First-principles data

Task: estimate the HSE06+D3(BJ) result for PtSnTa2Se8 (space group P3m1).
Answer: DOS near EF (about ±0.4 eV) 0.245 states/eV per atom

Task: estimate the MS-PBEl result for the (100) surface plane of AuSb (space group Pnma, orthorhombic) (12.3 Å thick film).
Answer: DOS near EF (about ±0.4 eV) 0.445 states/eV per atom

Q: What does WC give for MgIrLiZn (space group F222, orthorhombic)?
A: The DOS near EF (about ±0.4 eV) is 0.323 states/eV per atom.

Task: estimate the DFT (PBEsol) result for Ru7IrSi8 (space group Fmmm, orthorhombic) (remark: doubtful).
Answer: DOS near EF (about ±0.4 eV) 0.355 states/eV per atom

Q: What does BEEF-vdW give for a Sb-for-Ge substitution (10-fold site) in ScFe6Ge4 (space group R-3m, rhombohedral) (1 out of 16) (remark: not the ground state)?
A: The DOS near EF (about ±0.4 eV) is 0.849 states/eV per atom, the spin polarisation near the Fermi level is -25.27 %, the net spin magnetization integrated over the cell is 53.6 μ_B and the max. atomic spin moment ms is 2.342 μ_B.

Task: estimate the DFT (r2SCAN) result for TiTa5Ge3 (space group R3, rhombohedral).
Answer: DOS near EF (about ±0.4 eV) 0.460 states/eV per atom and highest Gamma-point phonon wavenumber of the calculated cell 278.1 cm-1

Task: estimate the r²SCAN+SOC result for Zn substituting for In in Mg7In (space group C2/m) (1 in 4).
Answer: DOS near EF (about ±0.4 eV) 0.382 states/eV per atom

Task: estimate the DFT (r2SCAN) result for a neutral vacancy on the Ir sublattice (4-fold site) in LaIr2Ga2 (space group P4/nmm, tetragonal) (supercell of 30 atoms).
Answer: DOS near EF (about ±0.4 eV) 0.546 states/eV per atom

Q: What does hybrid DFT (HSE06) give for MgNi2O4 (space group Cmcm, orthorhombic)?
A: The DOS near EF (about ±0.4 eV) is 0.042 states/eV per atom, the spin polarisation near the Fermi level is 100 % and the max. atomic spin moment ms is 0.961 μ_B.

Task: estimate the r²SCAN+SOC result for a Cl-for-Te substitution (site 1 of 2) in Sc8Bi3AsTe4 (space group R-3m, rhombohedral) (1 out of 8).
Answer: DOS near EF (about ±0.4 eV) 0.547 states/eV per atom

Q: What does SG4 give for Ca5MgZn2 (space group Fmmm, orthorhombic)?
A: The DOS near EF (about ±0.4 eV) is 0.964 states/eV per atom.

Task: estimate the DFT (PBEsol) result for Co7Ga (space group Fm-3m, cubic).
Answer: DOS near EF (about ±0.4 eV) 1.398 states/eV per atom, spin polarisation near the Fermi level -54.59 % and max. atomic spin moment ms 1.507 μ_B

Q: What does r²SCAN+rVV10 give for a Cd-for-Al substitution in MgTi2Ir2Co2Al (space group P-4m2, tetragonal) (1 out of 4)?
A: The DOS near EF (about ±0.4 eV) is 0.348 states/eV per atom, the spin polarisation near the Fermi level is 43.77 %, the net spin magnetization integrated over the cell is 3.24 μ_B and the max. atomic spin moment ms is 1.120 μ_B.

Task: estimate the hybrid DFT (HSE06) result for Ta substituting for Nb in NbRh (space group P4/mmm) (1 in 16).
Answer: DOS near EF (about ±0.4 eV) 0.683 states/eV per atom

Q: What does HSEsol give for a neutral Te vacancy (7-fold site) in Sc7Ge2Te2 (space group Imm2) (33-atom cell)?
A: The DOS near EF (about ±0.4 eV) is 0.648 states/eV per atom.

Q: What does rVV10 give for Ti4Ni3 (space group R-3, rhombohedral)?
A: The DOS near EF (about ±0.4 eV) is 1.334 states/eV per atom.